| Formula | Symmetry | System | Functional | Remark | Result |
|---|---|---|---|---|---|
| Y2SiSe | #123 | neutral Y monovacancy (VY) (next to 2 Se and 4 Si), 32-site supercell | r2SCAN | - | average outward movement of the atoms coordinating the defect site -0.018 Å; maximum host-atom displacement 0.035 Å |
| alpha-quartz SiO2 | #152 | neutral O monovacancy (VO), 27-site supercell | PBEsol | - | average outward movement of the atoms coordinating the defect site -0.323 Å; maximum host-atom displacement 0.681 Å |
| cesium gold oxide Cs3AuO | #194 | neutral O monovacancy (VO), 30-site supercell | r2SCAN | - | average outward movement of the atoms coordinating the defect site 0.330 Å; maximum host-atom displacement 0.358 Å |
| Cu-In compound Cu2In | #63 | neutral Cu monovacancy (VCu), 36-site supercell | r2SCAN | - | average outward movement of the atoms coordinating the defect site -0.038 Å; maximum host-atom displacement 0.240 Å |
| VCoPt14 | P4/mmm | neutral Pt vacancy (site 2 of 5), 32-atom cell | r2SCAN | - | average outward movement of the atoms coordinating the defect site -0.048 Å; maximum host-atom displacement 0.069 Å |
| Hf4Mn | I4/m | neutral Hf-on-Mn antisite, 25-atom cell | r2SCAN | - | average outward movement of the atoms coordinating the defect site 0.148 Å; maximum host-atom displacement 0.329 Å |
| Yb-Al compound YbAl2 | #227 | neutral Al monovacancy (VAl), 24-site supercell | r2SCAN | doubtful | average outward movement of the atoms coordinating the defect site -0.006 Å |
| MgHf4S8 | C2/m | neutral Hf vacancy (site 2 of 2), 26-atom cell | r2SCAN | - | average outward movement of the atoms coordinating the defect site 0.063 Å; maximum host-atom displacement 0.285 Å |
| Co4NiSi5 | P4/m | neutral Si-on-Co antisite, 30-atom cell | r2SCAN | doubtful: the result may have an error that comes from the set-up or the analysis | average outward movement of the atoms coordinating the defect site 0.026 Å |
| yttrium niobium carbide Y2Nb2C3 | #2 | neutral C monovacancy (VC) (next to 3 Nb and 3 Y), 35-site supercell | r2SCAN | - | average outward movement of the atoms coordinating the defect site 0.076 Å; maximum host-atom displacement 0.156 Å |
| NbIrNi4 | F-43m | neutral Ir-on-Nb antisite, 24-atom cell | PBEsol | - | average outward movement of the atoms coordinating the defect site -0.011 Å; maximum host-atom displacement 0.021 Å |
| Zr2ZnGa3 | R-3m | neutral Zn-on-Ga antisite, 24-atom cell | r2SCAN | - | average outward movement of the atoms coordinating the defect site -0.037 Å; maximum host-atom displacement 0.045 Å |
| ordered ZrIn0.5Al0.5 | #123 | neutral Zr monovacancy (VZr), 32-site supercell | r2SCAN | - | average outward movement of the atoms coordinating the defect site -0.044 Å; maximum host-atom displacement 0.129 Å |
| yttrium scandium nitride YSc2N3 | #164 | neutral Y monovacancy (VY), 24-site supercell | r2SCAN | - | average outward movement of the atoms coordinating the defect site 0.140 Å; maximum host-atom displacement 0.144 Å |
| La-Pd-Ga compound La5Pd2Ga | #69 | neutral La monovacancy (VLa) (14-fold site), 32-site supercell | r2SCAN | - | average outward movement of the atoms coordinating the defect site -0.076 Å; maximum host-atom displacement 0.280 Å |
| HfZr2Ni4Bi4 | Fmm2 | neutral Ni vacancy, 33-atom cell | r2SCAN | - | average outward movement of the atoms coordinating the defect site -0.045 Å; maximum host-atom displacement 0.075 Å |
| Mg-In compound Mg5In | #65 | neutral In-on-Mg antisite (InMg) (site 3 of 3), 36-site supercell | r2SCAN | - | average outward movement of the atoms coordinating the defect site -0.007 Å; maximum host-atom displacement 0.056 Å |
| lanthanum yttrium lutetium oxide La3Y2LuO9 | #156 | neutral Y monovacancy (VY) (site 1 of 2), 30-site supercell | r2SCAN | - | average outward movement of the atoms coordinating the defect site 0.192 Å; maximum host-atom displacement 0.435 Å |
| Ti-Cu-Al compound TiCu2Al | #99 | neutral Ti monovacancy (VTi) (site 2 of 3), 48-site supercell | r2SCAN | - | average outward movement of the atoms coordinating the defect site -0.078 Å; maximum host-atom displacement 0.244 Å |
| HMnCl3 | P-1 | neutral Mn vacancy, 30-atom cell | r2SCAN+rVV10 | not the ground state | average outward movement of the atoms coordinating the defect site 0.103 Å; maximum host-atom displacement 1.147 Å |
| Pt2CuAl | P4/mmm | neutral Pt-on-Al antisite, 32-atom cell | r2SCAN | - | average outward movement of the atoms coordinating the defect site 0.028 Å; maximum host-atom displacement 0.080 Å |
| Pt3S2Se2Te2 | #8 | neutral Te monovacancy (VTe) (site 2 of 2), 36-site supercell | r2SCAN+D3(BJ) | - | average outward movement of the atoms coordinating the defect site -0.016 Å; maximum host-atom displacement 0.138 Å |
| ScRh3B | Pm-3m | neutral Rh vacancy, 35-atom cell | r2SCAN | - | average outward movement of the atoms coordinating the defect site -0.492 Å; maximum host-atom displacement 0.492 Å |
| platinum tin tantalum selenide PtSnTa2Se8 | #156 | neutral Ta monovacancy (VTa) (site 2 of 2), 36-site supercell | r2SCAN+D3(BJ) | - | average outward movement of the atoms coordinating the defect site -0.041 Å; maximum host-atom displacement 0.286 Å |